DFT results

Fe2AlB2 [P4/mbm], Cd at the Al position, 1 out of 6 / HSE06 / density of states within about 0.4 eV of the Fermi energy 0.147 states/eV per atom / spin polarisation in the vicinity of the Fermi level -6.32 % / total spin moment ms of the cell 19.95 μ_B / maximum site-projected spin moment 1.939 μ_B
ordered Sr0.75Ca0.25HfSb2 [R-3m] / SCAN+rVV10 / computed electronic band gap 0.00 eV
ordered Y3Mg1.5Zn0.5Ga [Cm] / PBEsol / formation enthalpy -0.33 eV/atom
wolframite-type NiMoO4 [P2/c], Hf substituting for Ni, 1 in 4 / PBEsol (remark: not the ground state) / ΔE_sub -6.70 eV